BEEF-vdW run on cubic MgRhCuGa (space group F-43m, No. 216), fixed MgRhPdGa cell finished: DOS within ~0.2 eV of E_F = 0.448 states/eV per atom, average v_F = 7.245 10⁵ m/s, direction-averaged Drude plasma frequency = 6.987 eV, directionally averaged resistivity–mean free path product = 8.134 10⁻¹⁶ Ω m²
DFT-HSE06 run on monoclinic AuGeAs2 (space group C2/m, No. 12), (100) biaxial strain, ε = +2% finished: DOS within ~0.2 eV of E_F = 0.247 states/eV per atom, average v_F = 10.27 10⁵ m/s, strain energy = 7.415 meV atom⁻¹, mean in-plane normal stress in the tension-positive convention = 2.870 GPa